r2SCAN meta-GGA run on AuGa in No. 194, without spin polarization finished: E_form = -0.13 eV atom⁻¹